DFT results

Task: estimate the r2SCAN-D4//ωB97X-D3(BJ) result for the gas-phase dissociative ionization e⁻ + GaMe(NH2) → GaMe + NH2⁺ + 2 e⁻ (remark: not checked against measurements).
Answer: thermochemical onset at 0 K 13.26 eV

Q: What does ωB97M-V//ωB97X-D3(BJ) give for the gas-phase dissociative electron attachment e⁻ + In(iPr-fmd)2 → In(iPr-fmd) + iPr-fmd⁻ (iPr-fmd: N,N'-diisopropylformamidinato) (remark: not checked against measurements)?
A: The thermochemical onset at 0 K is -0.41 eV.

Task: estimate the r2SCAN-D4//ωB97X-D3(BJ) result for the gas-phase DI channel e⁻ + SiFClI2 → 2e⁻ + SiFI2⁺ + Cl (remark: not checked against measurements).
Answer: thermochemical onset at 0 K 12.07 eV

Q: What does B2GP-PLYP-D3(BJ)//ωB97X-D3(BJ) give for the gas-phase dissociative ionization e⁻ + InH2(NEtMe) → InH(NEtMe)⁺ + H + 2 e⁻ (remark: not checked against measurements)?
A: The thermochemical onset at 0 K is 9.13 eV.

Task: estimate the B2GP-PLYP-D3(BJ)//ωB97X-D3(BJ) result for the gas-phase dissociative ionization e⁻ + ZnMe(OAc) → ZnMe + OAc⁺ (rearranged) + 2 e⁻ (remark: not checked against measurements).
Answer: thermochemical onset at 0 K 12.13 eV

Q: What does B2GP-PLYP-D3(BJ)//ωB97X-D3(BJ) give for the gas-phase EI fragmentation pathway TiCl(NH3) + e⁻ → Ti(NH3) + Cl⁺ + 2e⁻ (remark: not checked against measurements; a ground state's spin is unsure)?
A: The thermochemical onset at 0 K is 17.65 eV.

Q: What does PBE0-D3(BJ)//ωB97X-D3(BJ) give for the gas-phase ion-pair formation e⁻ + SiH(NMe2) → SiH⁺ + NMe2⁻ + e⁻ (remark: not checked against measurements)?
A: The thermochemical onset at 0 K is 11.62 eV.

Task: estimate the r2SCAN-D4//ωB97X-D3(BJ) result for the gas-phase ion-pair formation e⁻ + SiMe2(NH2) → SiMe(NH2)⁺ + CH3⁻ + e⁻ (remark: not checked against measurements).
Answer: thermochemical onset at 0 K 9.95 eV